First-principles data

| compound | space group | system | functional | result |
|---|---|---|---|---|
| calcite-type FeBO3 | R-3c | - | r2SCAN+U | average voltage vs. Li down to 1.5 V 2.14 V; Li storage capacity down to 1.5 V 701 mAh/g; ΔV/V (Li half-cell, discharged to 1.5 V) 60 %; proportion of total capacity available from complete Fe reduction 100 % |
| orthorhombic CsVF₄ | #59 | - | r2SCAN+U | average voltage vs. Li down to 1.5 V 1.83 V; Li storage capacity down to 1.5 V 309 mAh/g; ΔV/V (Li half-cell, discharged to 1.5 V) 17 % |
| Co2AsO6 | C2/m | metal: Li, role: cathode | r²SCAN | average voltage vs. Li down to 1.5 V 2.08 V; Li storage capacity down to 1.5 V 1114 mAh/g; ΔV/V (Li half-cell, discharged to 1.5 V) 91 % |